DFT results

Q: What does rev-vdW-DF2 give for MoOF(a) → MoF(a) + O(a) on the Mo(110) facet?
A: The length of the breaking Mo-O bond in the transition state is 3.62 Å, the modulus of the imaginary harmonic frequency of the transition structure on a rigid slab is 28 1/cm, the q_Bader(ads) at the TS is -1.16 e and the ZPE difference between transition state and initial state is -0.01 eV.

Q: What does rev-vdW-DF2 give for bond scission in Mo(NH)(CO)* to give Mo(NH)* and CO* on a β-Mo₂N(001) slab terminated by Mo and N atoms (remark: an earlier saddle may be higher)?
A: The length of the breaking Mo-O bond in the transition state is 2.72 Å, the modulus of the imaginary harmonic frequency of the transition structure on a rigid slab is 38 1/cm, the q_Bader(ads) at the TS is -1.30 e and the ZPE difference between transition state and initial state is -0.05 eV.

Q: What does rev-vdW-DF2 give for the dissociation of MoOI₃* into MoI₃* and O* on Si-terminated hexagonal MoSi₂(10-11) (remark: the saddle has no imaginary mode on a rigid slab)?
A: The length of the breaking Mo-O bond in the transition state is 2.40 Å, the q_Bader(ads) at the TS is -2.00 e and the ZPE difference between transition state and initial state is -0.02 eV.